Task: estimate the r²SCAN+rVV10 result for Ba₃FeS₅ (Pnma, orthorhombic).
Answer: highest phonon frequency ω_max 416 cm-1

Task: estimate the r2SCAN result for CuKO (I4/mmm, tetragonal).
Answer: highest phonon frequency ω_max 640 cm-1, frequency of the highest longitudinal optical (LO) mode at the Γ point 639 cm-1, mean phonon frequency 239 cm-1, Debye characteristic temperature from the first moment of the phonon spectrum 458 K, largest gap in the phonon spectrum 213 cm-1 and ZPVE 44.4 meV atom⁻¹

Task: estimate the r²SCAN+rVV10 result for I₅Rb₆ (C2/m, monoclinic) (remark: may be too low, without LO-TO splitting).
Answer: highest phonon frequency ω_max 94 cm-1

Q: What does r2SCAN give for CHf₂N₄ (P-3m1, trigonal)?
A: The highest phonon frequency ω_max is 2238 cm-1, the frequency of the highest longitudinal optical (LO) mode at the Γ point is 2238 cm-1, the mean phonon frequency is 494 cm-1, the Debye characteristic temperature from the first moment of the phonon spectrum is 948 K, the largest gap in the phonon spectrum is 699 cm-1 and the ZPVE is 91.9 meV atom⁻¹.